{"formula": "gaseous MoO2(OMe)⁺", "case": "singlet, cation of: methoxodioxomolybdenum", "xc": "ωB97X-D3(BJ)", "shortest center-to-ligand Mo-O distance [Å]": 1.647, "maximum centre-to-ligand Mo–O distance [Å]": 1.783, "smallest O–Mo–O bond angle [deg]": 106, "maximum O-Mo-O angle [deg]": 110}
{"formula": "gaseous Mo(OAc)2⁺", "case": "quartet, cation of: bis(acetato)molybdenum", "xc": "ωB97X-D3(BJ)", "shortest center-to-ligand Mo-O distance [Å]": 1.998, "maximum centre-to-ligand Mo–O distance [Å]": 2.093, "smallest O–Mo–O bond angle [deg]": 64, "maximum O-Mo-O angle [deg]": 177}
{"formula": "gaseous MoO(OH)2⁻", "case": "doublet, anion of: dihydroxooxomolybdenum", "xc": "ωB97X-D3(BJ)", "shortest center-to-ligand Mo-O distance [Å]": 1.690, "maximum centre-to-ligand Mo–O distance [Å]": 1.961, "smallest O–Mo–O bond angle [deg]": 118, "maximum O-Mo-O angle [deg]": 121}
{"formula": "gaseous MoO2(OMe)2⁻", "case": "doublet, anion of: dimethoxodioxomolybdenum", "xc": "ωB97X-D3(BJ)", "shortest center-to-ligand Mo-O distance [Å]": 1.720, "maximum centre-to-ligand Mo–O distance [Å]": 1.965, "smallest O–Mo–O bond angle [deg]": 90, "maximum O-Mo-O angle [deg]": 117}
{"formula": "gaseous MoO2Cl2(py)⁺", "case": "doublet, rearranged, cation of: dichlorodioxo(pyridine)molybdenum", "xc": "ωB97X-D3(BJ)", "Mo-O distance (min.) [Å]": 1.635, "Mo-Cl distance (min.) [Å]": 2.219, "Mo–N interatomic distance [Å]": 2.923}
{"formula": "gaseous Mo(OMe)4⁺", "case": "doublet, cation of: tetramethoxomolybdenum", "xc": "ωB97X-D3(BJ)", "shortest center-to-ligand Mo-O distance [Å]": 1.805, "maximum centre-to-ligand Mo–O distance [Å]": 1.827, "smallest O–Mo–O bond angle [deg]": 103, "maximum O-Mo-O angle [deg]": 114}
{"formula": "gaseous MoO2Cl(OH)⁻", "case": "doublet, anion of: chloro(hydroxo)dioxomolybdenum", "xc": "ωB97X-D3(BJ)", "shortest center-to-ligand Mo-O distance [Å]": 1.708, "maximum centre-to-ligand Mo–O distance [Å]": 1.957, "Mo–Cl interatomic distance [Å]": 2.384, "smallest angle subtended at molybdenum by its chlorine and oxygen neighbours [deg]": 89, "maximum bond angle θ(Cl-Mo-O) [deg]": 113, "smallest O–Mo–O bond angle [deg]": 111}
{"formula": "gaseous MoO2(OiPr)", "case": "name: isopropoxodioxomolybdenum", "xc": "ωB97X-D3(BJ)", "shortest center-to-ligand Mo-O distance [Å]": 1.681, "maximum centre-to-ligand Mo–O distance [Å]": 1.852, "smallest O–Mo–O bond angle [deg]": 113, "maximum O-Mo-O angle [deg]": 119}
{"formula": "beta′-MoO3", "sg": "P21/c", "xc": "rev-vdW-DF2", "closest Mo-O contact [Å]": 1.746, "d_min(O-O) [Å]": 2.635}
{"formula": "gaseous MoO2(Me-amd)2⁻", "case": "doublet, rearranged, anion of: bis(N,N'-dimethylacetamidinato)dioxomolybdenum", "xc": "ωB97X-D3(BJ)", "Mo-O distance (min.) [Å]": 1.714, "Mo-N distance (min.) [Å]": 2.112}
{"formula": "gaseous MoO2Cl2⁺", "case": "doublet, cation of: dichlorodioxomolybdenum", "xc": "ωB97X-D3(BJ)", "shortest center-to-ligand Mo-O distance [Å]": 1.637, "maximum centre-to-ligand Mo–O distance [Å]": 1.803, "Mo–Cl interatomic distance (central atom to ligand) [Å]": 2.165, "∠Cl–Mo–Cl [deg]": 112, "smallest angle subtended at molybdenum by its chlorine and oxygen neighbours [deg]": 110, "maximum bond angle θ(Cl-Mo-O) [deg]": 112}
{"formula": "gaseous MoO2(OH)2⁻", "case": "doublet, anion of: dihydroxodioxomolybdenum", "xc": "ωB97X-D3(BJ)", "shortest center-to-ligand Mo-O distance [Å]": 1.718, "maximum centre-to-ligand Mo–O distance [Å]": 1.987, "smallest O–Mo–O bond angle [deg]": 84, "maximum O-Mo-O angle [deg]": 116}
{"formula": "gaseous MoO2Cl(OEt)⁺", "case": "doublet, cation of: chloro(ethoxo)dioxomolybdenum", "xc": "ωB97X-D3(BJ)", "remark": "the ion is at best metastable", "shortest center-to-ligand Mo-O distance [Å]": 1.649, "maximum centre-to-ligand Mo–O distance [Å]": 2.035, "Mo–Cl interatomic distance [Å]": 2.206, "smallest angle subtended at molybdenum by its chlorine and oxygen neighbours [deg]": 112, "maximum bond angle θ(Cl-Mo-O) [deg]": 114, "smallest O–Mo–O bond angle [deg]": 106}
{"formula": "gaseous [Mo(OiPr)4]2", "xc": "PBE0-D3(BJ)", "remark": "a ground state's spin is unsure", "shortest centre–ligand Mo–O bond length [Å]": 1.883, "maximum centre–ligand Mo–O bond distance [Å]": 2.217, "IAO partial charge of the central Mo atom [e]": 1.55, "net Bader charge on the Mo center [e]": 2.27, "M···M distance (M = central atom) [Å]": 3.323}
{"formula": "gaseous MoO(OMe)4", "xc": "PBE0-D3(BJ)", "shortest centre–ligand Mo–O bond length [Å]": 1.664, "maximum centre–ligand Mo–O bond distance [Å]": 1.904, "IAO partial charge of the central Mo atom [e]": 1.87, "net Bader charge on the Mo center [e]": 2.80}
{"formula": "gaseous MoO2Cl(OMe)⁺", "case": "doublet, cation of: chloro(methoxo)dioxomolybdenum", "xc": "ωB97X-D3(BJ)", "shortest center-to-ligand Mo-O distance [Å]": 1.646, "maximum centre-to-ligand Mo–O distance [Å]": 2.061, "Mo–Cl interatomic distance [Å]": 2.204, "smallest angle subtended at molybdenum by its chlorine and oxygen neighbours [deg]": 112, "maximum bond angle θ(Cl-Mo-O) [deg]": 115, "smallest O–Mo–O bond angle [deg]": 105}
{"formula": "gaseous MoO2(OH)⁻", "case": "singlet, anion of: hydroxodioxomolybdenum", "xc": "ωB97X-D3(BJ)", "shortest center-to-ligand Mo-O distance [Å]": 1.714, "maximum centre-to-ligand Mo–O distance [Å]": 1.936, "smallest O–Mo–O bond angle [deg]": 117, "maximum O-Mo-O angle [deg]": 122}